Computed values

With HSE06-D3(BJ)//r2SCAN+rVV10, we obtain for the reaction O-H* + Ru(dmbd)(CO)3 → O-Ru(CO)3(dmbd·H)* (Ru(dmbd)(CO)3 = tricarbonyl(2,3-dimethylbutadiene)ruthenium) at a full inhibitor layer of acetic acid (bound by AcOH + OH* → C2H3O2* + H2O; 3.4 per nm²) on a-SiO2 with an OH site density of 4.1 sites/nm² (surface cell area 1.45 nm²) (remark: not checked against measurements; one patch of a glass that a learned potential made; the slab has a lower form) an apparent activation energy relative to the separated reactants of 2.19 eV, an activation energy E_a referenced to the adsorbed state of 2.97 eV and a final-state energy with products adsorbed, relative to reactants at infinite separation of 0.40 eV.
With rev-vdW-DF2, we obtain for decomposition of adsorbed Rh(CH2CHCH2)(CH2CHCH) to adsorbed Rh(CH2CHCH2) and adsorbed CH2CHCH on the Rh(111) surface (remark: this method puts whole depositions too far uphill) a reaction energy for separately adsorbed reactants and products of 0.38 eV.